{"compound": "Ba2NaAgCu2O4", "space_group": "P-1", "method": "r2SCAN0", "remark": "doubtful: it includes the strain energy of another functional's geometry", "alloy formation enthalpy from the C2/c parent compounds BaAgCuO2 and BaNaCuO2 [meV/atom]": -8.364}